Simulation summary

According to LDA, In-doped monoclinic HfO2 (P21/c) with In on 6.25% of cation sites and charge-compensating vacancies on 1.56% of O sites (epitaxially strained to the (001) plane of the polar phase at +2% biaxial strain, in its own lowest-energy orientation, single Hf30In2O63 SQS) (remark: not checked against measurements) has a shortest edge of the pseudocubic cell of 5.079 Å, a middle edge of the pseudocubic cell of 5.087 Å and a longest edge of the pseudocubic cell of 5.287 Å.